crystal	case	functional	remark	change on doping in the vacuum-level step (face with the higher vacuum level before doping minus face with the lower vacuum level before doping) [eV]
a free-standing (-111) film of 6 cation layers cut from monoclinic (P21/c) Hf0.5Zr0.5O2	Hf and Zr in alternate planes, with 2 H2O taken up on each face, doped with 2 N for O and 1 O vacancy per 44 Å² cell, dopants in the second cation layer at the face with the higher vacuum level before doping	r2SCAN on r2SCAN+rVV10 geometries	not checked against measurements; sensitive to the arrangement of H	0.21